Calculated properties

Task: estimate the HSE06 result for substitutional P on the O site in rock-salt MgO (charge +2, spin 1/2, about C2 symmetry, nucleus: O with 6 Mg at 2.07 to 2.14 Å, 3.24 Å from the atom with the most spin, mean of 2 alike) (remark: this charge is never the stable one).
Answer: p-orbital spin population in the atom's PAW sphere 0.011 electrons